Computed values

Calculations on the reaction TiCpCl3* → TiCl3* + (Cp)* on Al-terminated Al3Ti(110) precovered with 2.9 CH3CH(CH2)CH3 per nm² (1.4 nm² cell) with r²SCAN+rVV10//rev-vdW-DF2 (remark: the same calculation in rev-vdW-DF2 missed its lab check on clean surfaces' barriers; the program warned about an electronic state; the barrier may be too high, as the path starts above the reactants' lowest state; the layer rearranges into a higher form than its reference, and a lower one may exist; the search may have missed a lower arrangement of the layer) yield a forward activation barrier from the adsorbed reactant of 1.79 eV. Calculations on the transition state for inward diffusion of B at RuAl(110) with mixed Al/Ru termination (1.3 B atoms/nm², between its most stable site on the surface and that up to 2.15 Å deep) with rev-vdW-DF2 yield a vertical position of B above the clean surface's outermost atoms of -0.36 Å, a shortest B–Ru distance of 1.99 Å, a shortest B–Al distance of 2.09 Å and a Bader charge on B of -0.59 e. With PBEsol on HSE06 geometries, we obtain for W_Hf in o-hafnia (Pca21) (charge -2, spin 1, about C1 symmetry, nucleus: W with 6 O at 2.09 to 2.32 Å and 1 Hf at 2.88 Å, part of the defect and with the most spin) (remark: transition-metal guests' couplings missed their lab check; this charge is never the stable one; much of the isotropic part may be the PAW potential's error; the PAW potential made test molecules' isotropic parts too large; the electron may be partly the host's own; the orbital term is left out, and may be large; the isotropic part lacks core polarization) an isotropic component of the ¹⁸³W hyperfine interaction of -80.3 MHz. Calculations on the reaction NH2* → NH* + H* (ligand's decomposition on a metal; following NH3 → NH2* + H) on uncovered Rh(111) surface (0.99 nm² cell) with transition-state theory on RPBE//r²SCAN+rVV10 (remark: not checked against measurements; its electronic state is in doubt; r2SCAN+rVV10's magnetism here may be an artefact) yield a log10 k (k in s⁻¹) at 100 °C of 1.0, a log10 k (k in s⁻¹) at 200 °C of 3.6, a log10 k (k in s⁻¹) at 300 °C of 5.3 and a log10 k (k in s⁻¹) at 400 °C of 6.4. Calculations on the reaction H2* → 2 H* on Al-terminated γ-TiAl(110) precovered with 11.0 Cl per nm² (1.37 nm² cell) with rev-vdW-DF2 (remark: this method missed its lab check on clean surfaces' barriers; the layer has a lower arrangement that the search missed; the barrier may be too high, as the path starts above the reactants' lowest state; the surface itself rearranges; counts from the reactant's rearranged layer; the top may be too high, as its layer is in a higher form than the reactant's; may include a further rebuilding of the surface; the layer is metastable; the saddle is mainly another motion than the bond's breaking) yield a transition-state energy relative to the gas-phase reactant of 1.54 eV. With r²SCAN+rVV10, we obtain for a freestanding Hf0.5Zr0.5O2 membrane with (110) faces and 2 cation layers, derived from the tetragonal P42/nmc polymorph (indexed on a 3.6 × 3.6 × 5.2 Å cell, Hf and Zr in alternate planes, in-plane lattice relaxed, with areas as cut, bare) (remark: not checked against measurements; the film left that phase as it relaxed, and what it became depends on the search) an eff. coordination no., cation layer 1 from the surface, avg. of both faces of 4.9. Calculations on an Y_La-Hf_La pair in A-lanthana (charge +1, on the O site with 4 La at 2.37 to 2.45 Å) with r²SCAN (remark: such values missed their lab check) yield a mean initial-state O 1s binding energy shift of 2 atoms at 5.4 Å from the defect centre, relative to the pristine crystal of 0.00 eV and an initial-state O 1s core-level binding energy shift relative to the pristine crystal for an atom 6.4 Å from the defect center of -0.08 eV. With HSE, we obtain for N_O in corundum (aluminum oxide) (net spin 0 μB at charge +3 and 1 μB at charge +2) (remark: it has rearranged away from the named sites; a lower electronic state was found; such values missed their lab check) a Franck–Condon energy E_FC in final charge state +3, from the ground-state geometry of initial charge state +2 of 2.43 eV, a Huang–Rhys factor in charge state +3, starting from the geometry of charge state +2 of 28, an effective harmonic phonon energy of the q = +3 potential energy curve in the +3/+2 configuration coordinate diagram of 85 meV, a Franck–Condon energy E_FC in final charge state +2, from the ground-state geometry of initial charge state +3 of 5.20 eV, a Huang–Rhys factor in charge state +2, starting from the geometry of charge state +3 of 100 and an effective harmonic phonon energy of the q = +2 potential energy curve in the +3/+2 configuration coordinate diagram of 50 meV. Calculations on Ni_Al in zinc-blende aluminum arsenide (in its lowest form at each charge) with r²SCAN (remark: not checked against measurements) yield a trace of the relaxation volume tensor for q = -1, E_F at the VBM of -3.8 Å^3, a ΔV_rel (q = -1, E_F = E_C) of -0.7 Å^3, a dE_f/dε_∥ ((001) biaxial strain, tension positive, charge state -1, E_F = E_VBM) of 19 meV/%, a lowest slope of formation energy vs. tensile strain among defect orientations, uniaxial stress along [110], charge -1, Fermi level at the valence band maximum of -5 meV/% and a maximum strain derivative of the defect formation energy over orientations, uniaxial tension along [110], charge state -1, Fermi level at the VBM of 24 meV/%. With r²SCAN, we obtain for an O atom (bonded to 3 In; 3.59 Å from the defect) at interstitial H (charge -1; as H on metal; nearest metals In at 1.7 Å, In at 3.1 Å, In at 3.1 Å, In at 3.2 Å and In at 3.5 Å) in In2O3 in the amorphous state (remark: not checked against measurements; a learned potential made the glass; usually not the lowest form at this charge; includes a lasting rearrangement of the glass; without the cell's charged background, about 0.2 eV higher per unit of positive charge; with the core hole its sign may differ) an initial-state O 1s core-level shift (CLS) from the mean O binding energy in the defect-free film of -0.20 eV and a defect-induced initial-state shift in the O 1s binding energy of the same atom of 0.05 eV. Calculations on the band of the free N-H stretch of hydrogen-bonded NH2 bonded to Si (the lower in wavenumber of 2 such; one mode per cell) at the reacting site before the step N-H* + N-Hf(NH2)3* → (N)2Hf(NH2)2* + NH3 (earlier: HfCl4 binds at N-H and loses Cl as HCl, then NH3 replaces the grafted group's Cl with NH2, releasing HCl (three times)) on β-Si3N4(0001) with 6.0 NH2/nm² and 6.0 NH/nm² (1.5 nm² cell) with r²SCAN+rVV10 (remark: such values missed their lab check in r2SCAN+rVV10; rough for a hydrogen-bonded group) yield a ν_anh (Morse estimate) of 3363 cm⁻¹. With HSE06-D3(BJ)//r²SCAN+rVV10, we obtain for the reaction Si2H6(g) → SiH3* + SiH3* (dissociative adsorption; SiH3 goes to the N atom and SiH3 to the Al atom) at two bonded surface atoms (bare Al and bare N) on pristine (11-20) facet of AlN (1.07 nm² cell) (remark: its k-points omit Γ, so the gap may be too wide) a computed gap between the highest occupied and lowest unoccupied levels of the unreacted thin slab (surface states included) of 4.75 eV, an energy of the slab's highest occupied state with respect to vacuum prior to reaction of -6.55 eV, a pre-reaction slab LUMO (vs. vacuum) of -1.80 eV, a computed band gap of the thin slab at the transition state (surface states included) of 3.77 eV and a computed thin-slab E_g including surface states in the adsorbed-product state of 3.93 eV. Calculations on the etch step Br2(g) → Br (on a further Si) + Br (on a further Si), with the surface's Si-Si parted (the first reaction of Br2 near the Si-Si back bond of (*Si)SiF3; once the site has reacted with 2 F2) on Si(100)-(2×1), with one F on each dimer atom (1.18 nm² cell) with r²SCAN+rVV10 yield a ZPE correction to the activation energy from the adsorbed state of -0.01 eV, a ZPE correction to the transition-state energy relative to the separated reactants of 0.00 eV, a ZPE correction to the reactant adsorption energy of 0.01 eV and a zero-point energy difference, product minus isolated reactants of 0.03 eV. Calculations on a Ga atom (bonded to 5 O; 3.75 Å from the defect) at interstitial H (charge -1; as a hydroxyl; nearest metals Ga at 2.2 Å, Ga at 2.4 Å, In at 2.7 Å, In at 3.0 Å and Ga at 3.2 Å) in amorphous In-Ga oxide (In:Ga = 1:5) with LAK on r²SCAN geometries (remark: such values missed their lab check; a learned potential made the glass; metals trap two of the electrons, and in HSE06 such forms are almost never as stable as charge +1; includes a lasting rearrangement of the glass) yield a gallium-71 quadrupolar coupling C_Q of 17.6 MHz. Calculations on Sc/P co-doped tetragonal HfO2 (P42/nmc) with 3.12% Sc and 3.12% P on the cation sites (stress-free, one quasi-random Hf30ScPO64 cell) with DFT-LDA (remark: the same calculation in r2SCAN+rVV10 missed its lab check) yield an energy relative to the polar orthorhombic Pca2_1 phase of -12.6 meV per formula unit. With rev-vdW-DF2, we obtain for a bilayer of GaSe-type GaInSe2 (Se-Ga-In-Se from the bottom) in AbbA CaaC stacking (sites lettered from the bottom, anions in capitals) (remark: not checked against measurements) a VB edge position relative to E_vac on the upper side of -5.948 eV and a vacuum-aligned CBM (top-side vacuum reference) of -5.021 eV.